Computed values

With BLYP, we obtain for Ru2SnPb3 in No. 42 a formation energy of 0.29 eV/atom.

With r2SCAN+rVV10, we obtain for TaSn3Te6Se2 in No. 6 a formation energy of -0.27 eV/atom.

With DFT-PBEsol, we obtain for Sn5Si in No. 36 a formation energy of 0.14 eV/atom.

With DFT-HSE06, we obtain for Mg6BiSbN in No. 216 a formation energy of -0.39 eV/atom.

Calculations on Hg7Se2Te5 in No. 8 with DFT (LDA) yield a formation energy of -0.16 eV/atom.

Calculations on MnPb2 in No. 140 with DFT-r2SCAN (remark: not the ground state; doubtful: it includes the strain energy of another functional's geometry) yield a formation energy of 0.11 eV/atom.

With DFT-HSE06, we obtain for CaPdAgZn in No. 160 (remark: doubtful: it includes the strain energy of another functional's geometry) a formation energy of -0.47 eV/atom.

With vdW-DF3-opt2, we obtain for YGeS in No. 139 (remark: doubtful: it includes the strain energy of another functional's geometry) a formation energy of -1.51 eV/atom.

Calculations on HfV3In2C2 in No. 156 with r2SCAN+rVV10 yield a formation energy of -0.52 eV/atom.

With DFT-PBEsol, we obtain for La2H5 in No. 141 a formation energy of -0.67 eV/atom.

Calculations on LaY4Se5 in R-3m with PET-OMAD-S (machine-learned potential) yield a formation energy of -1.86 eV/atom.

Calculations on Lu6IrTe2 in No. 189 with optPBE-vdW yield a formation energy of -0.79 eV/atom.